tetragonal zinc cobalt fluoride (ZnCo2F6) in P4_2/mnm, #136
functional: hybrid DFT (HSE06)
largest local moment: 2.66 μB
net magnetization: 0.00 T
energy of the lowest non-ferromagnetic order relative to the ferromagnetic state: -7 meV per magnetic atom